Computed values

β-Si3N4(0001) with 6.0 NH2 and 6.0 NH per nm², band of the Si-N stretch of NH2 bonded to Si (mixed with the motion of the slab's own bonds; 2 modes per cell) at the reacting site before the step N-H* + SiMe2(NMe2)2 → N-SiMe(NMe2)2* + CH4, 1.5 nm² cell | PBEsol (remark: such values missed their lab check in r2SCAN+rVV10) | harmonic vibrational frequency (intensity-weighted average): 826 cm-1
m-HfO$_2$, Sn-Si pair (Sn$_{\mathrm{Hf}}$–Si$_{\mathrm{Hf}}$), charge 0, C1 symmetry, local vibrational mode: the 3rd highest of 3 | r²SCAN (remark: its lab check passed, but had no case like this; may lie within the host's longitudinal optical band) | harmonic vibrational frequency: 842 cm-1 | harmonic wavenumber for ²⁸Si → ³⁰Si isotopic substitution at the Si atom of the defect: 834 cm-1
bixbyite In$_2$O$_3$ [Ia$\bar{3}$, cubic], H in an interstitial position, charge +1, C1 symmetry, local vibrational mode: the highest of 4, mainly a stretch of O-H | r²SCAN (remark: rough, as the stretch pulls hard on its neighbours) | harmonic vibrational frequency: 3292 cm-1 | wavenumber ν̃ in the harmonic approximation for ²H on the defect's H site: 2397 cm-1 | harmonic vibrational frequency with ¹⁸O substituted for ¹⁶O at an O site 0.99 Å from the defect H atom: 3281 cm-1
a-SiO$_2$ terminated by OH at an areal density of 4.1 nm⁻², band of the symmetric C-H stretch of CH2 bonded to two C (mixed with the symmetric C-H stretch of CH2 bonded to C and Si; one mode per cell) at the reacting site after the step O-H* + Si(nPr)Cl3 → O-Si(nPr)Cl2* + HCl, 1.5 nm² cell | r2SCAN+rVV10 (remark: such values missed their lab check in r2SCAN+rVV10; one small patch, and a learned potential made the glass; the product may have lower forms) | harmonic frequency: 3010 cm-1 | ν$_{anh}$ (Morse estimate): 2879 cm-1 | harmonic freq. (deuterated, H → D): 2189 cm-1
H-saturated Si(100)-2×1 (two H per dimer, one on each Si), band of the skeletal bend at Si bonded to C, two O and Si (mixed with the skeletal bend at Si bonded to four Si; the higher in wavenumber of 2 such; one mode per cell) at the reacting site after the step Si-H* + Si(nPr)(OMe)3 → Si-Si(nPr)(OMe)2* + MeOH, 1.2 nm² cell | r2SCAN+rVV10 (remark: the product may have lower forms) | harmonic frequency: 422 cm-1 | harmonic freq. (deuterated, H → D): 403 cm-1
wurtzite ZnO, substitutional C impurity at the O site, charge -1, Cs symmetry, local vibrational mode: the highest of 3, mainly a stretch of Zn-C | HSE06 at r2SCAN's lattice (remark: its lab check passed, but had no case like this) | harmonic vibrational frequency: 635 cm-1
2H-WSe$_2$ [P6$_3$/mmc, hexagonal], substitutional O impurity at the Se site, 2H polytype, at the measured lattice, charge 0, C3v symmetry, local vibrational mode: the highest of 3 | RPBE | harmonic vibrational frequency: 504 cm-1
cubic BN, interstitial N, charge -1, D2d symmetry, local vibrational mode: the highest of 2, mainly a stretch of N-N | HSE06 at r2SCAN's lattice | harmonic vibrational frequency: 1701 cm-1
AlN(10$\bar{1}$0) fully covered with Al–NH$_2$ and N–H groups (one adsorbate per top-layer Al or N), band of the symmetric N-H stretch of NH2 bonded to Al and Hf (one mode per cell) at the reacting site after the step N-H* + HfCl4 → N-HfCl3* + HCl, 0.9 nm² cell | rev-vdW-DF2 (remark: the product may have lower forms) | harmonic frequency: 3296 cm-1
bare Co(0001), band of the rock of CH3 bonded to C (mixed with the C-C stretch of CH3 bonded to C; one mode per cell) at the reacting site after the step EtSH → SEt* + H* (EtSH dissociates at a bond to H), 0.8 nm² cell | r2SCAN+rVV10 (remark: such values missed their lab check in r2SCAN+rVV10; the product may have lower forms) | harmonic frequency: 965 cm-1 | harmonic freq. (deuterated, H → D): 747 cm-1
hydroxylated α-Al$_2$O$_3$(0001) (15.3 bridging OH/nm²), band of the antisymmetric Hf-O stretch of O bonded to two Al and Hf (mixed with the skeletal bend at Al bonded to six O; one mode per cell) at the reacting site after the step O-H* + O-HfCl3* → (O)2HfCl2* + HCl (earlier: HfCl4 binds at O-H and loses Cl as HCl), 1.4 nm² cell | rev-vdW-DF2 (remark: such values missed their lab check in r2SCAN+rVV10; the product may have lower forms; less sure, as it couples to atoms that were held) | harmonic frequency: 760 cm-1
zinc-blende Si$_{0.5}$Ge$_{0.5}$ [F$\bar{4}$3m, cubic], H-H pair (H$_{\mathrm{i}}$–H$_{\mathrm{i}}$), an ordered alloy, charge 0, C2v symmetry, local vibrational mode: the highest of 4, mainly a stretch of H-H | HSE06 at r2SCAN's lattice | ω$_{harm}$ (64-site cell, 1 k-point): 3918 cm-1
monoclinic ZrO$_2$, H-vacancy pair (H$_{\mathrm{i}}$–Vac$_{\mathrm{O}}$), charge -1, at a 4-fold site of O, C1 symmetry, local vibrational mode: the 2nd highest of 2 | HSE06 at r2SCAN's lattice (remark: the structure may be metastable in r2SCAN) | ω$_{harm}$ (72-site cell, 1 k-point): 1114 cm-1
4H-SiC [P63mc], C on Si's site next to Ti on Si's site, 4H polytype, charge 0, C1 symmetry, local vibrational mode: the highest of 5 found about its light atoms, mostly of atoms other than the defect's C, in a phonon gap | HSE06 at r2SCAN's lattice (remark: its lab check passed, but had no case like this; the defect has a further local mode, which wasn't calculated) | harmonic vibrational frequency: 735 cm-1
HfSiO4 [I41/amd], B on Si's site, charge -1, D2d symmetry, local vibrational mode: the 3rd highest of 3, mostly of atoms other than the defect's B, in a phonon gap | HSE06 at r2SCAN's lattice (remark: its lab check passed, but had no case like this) | harmonic vibrational frequency: 752 cm-1
gaseous XeF2⁺, doublet, cation of: xenon difluoride | ωB97X-D3(BJ) | harmonic frequency ω_1 (of 3 modes, lowest first): 177 cm-1 | harmonic frequency ω_2 (of 3 modes, lowest first): 540 cm-1 | harmonic frequency ω_3 (of 3 modes, lowest first): 582 cm-1
diamond-cubic Ge [Fd-3m], C on Ge's site next to interstitial H, at the measured lattice, charge -1, C3v symmetry, local vibrational mode: the highest of 4, mainly a stretch of C-H | r²SCAN | harmonic vibrational frequency: 2913 cm-1 | ω$_{harm}$ (64-site cell, 1 k-point): 2900 cm-1 | wavenumber ν̃ in the harmonic approximation for ²H on the defect's H site: 2135 cm-1 | harmonic vibrational wavenumber after ¹²C → ¹³C isotopic substitution of the defect's C: 2905 cm-1
gaseous CF2Br, name: bromodifluoromethyl radical | ωB97X-D3(BJ) | harmonic frequency ω_1 (of 6 modes, lowest first): 315 cm-1 | harmonic frequency ω_2 (of 6 modes, lowest first): 340 cm-1 | harmonic frequency ω_3 (of 6 modes, lowest first): 580 cm-1 | harmonic frequency ω_4 (of 6 modes, lowest first): 694 cm-1 | harmonic frequency ω_5 (of 6 modes, lowest first): 1183 cm-1 | harmonic frequency ω_6 (of 6 modes, lowest first): 1240 cm-1
gaseous FeBr2⁺, sextet, cation of: iron dibromide | ωB97X-D3(BJ) | harmonic frequency ω_1 (of 3 modes, lowest first): 52 cm-1 | harmonic frequency ω_2 (of 3 modes, lowest first): 299 cm-1 | harmonic frequency ω_3 (of 3 modes, lowest first): 466 cm-1
gaseous SnCl2I, name: dichloroiodotin | ωB97X-D3(BJ) | harmonic frequency ω_1 (of 6 modes, lowest first): 71 cm-1 | harmonic frequency ω_2 (of 6 modes, lowest first): 90 cm-1 | harmonic frequency ω_3 (of 6 modes, lowest first): 114 cm-1 | harmonic frequency ω_4 (of 6 modes, lowest first): 217 cm-1 | harmonic frequency ω_5 (of 6 modes, lowest first): 374 cm-1 | harmonic frequency ω_6 (of 6 modes, lowest first): 380 cm-1
sinoite (Si$_2$N$_2$O), H-Al pair (H$_{\mathrm{i}}$–Al$_{\mathrm{Si}}$), charge 0, C1 symmetry, local vibrational mode: the 2nd highest of 2, mostly of atoms other than the defect's H, in a phonon gap | PBEsol at r2SCAN's lattice (remark: its lab check passed, but had no case like this; may lie within the host's longitudinal optical band) | harmonic vibrational frequency: 797 cm-1
cubic InP [F$\bar{4}$3m, cubic], vacancy-Si pair (Vac$_{\mathrm{In}}$–Si$_{\mathrm{In}}$), charge -2, Cs symmetry, local vibrational mode: the 4th highest of 6 found about its light atoms, mostly of atoms other than the defect's Si, in a phonon gap | r²SCAN (remark: its lab check passed, but had no case like this; further local modes may be missing) | harmonic vibrational frequency: 238 cm-1 | harmonic wavenumber for ²⁸Si → ³⁰Si isotopic substitution at the Si atom of the defect: 237 cm-1
gaseous VOBr2⁺, singlet, cation of: dibromooxovanadium | ωB97X-D3(BJ) | harmonic frequency ω_1 (of 6 modes, lowest first): 92 cm-1 | harmonic frequency ω_2 (of 6 modes, lowest first): 197 cm-1 | harmonic frequency ω_3 (of 6 modes, lowest first): 246 cm-1 | harmonic frequency ω_4 (of 6 modes, lowest first): 380 cm-1 | harmonic frequency ω_5 (of 6 modes, lowest first): 484 cm-1 | harmonic frequency ω_6 (of 6 modes, lowest first): 1220 cm-1